DFT results

DFT (r2SCAN) gives ZnOs [R3̄m] an atomic volume of 14 A^3/atom.